DFT results

Cu3Mg2OsO6 in C2/m
functional: r2SCAN+U
highest magnetic moment on any atom: 1.39 μB
magnetization: 0.00 T
energy of the lowest non-ferromagnetic order relative to the ferromagnetic state: -21.9 meV per magnetic atom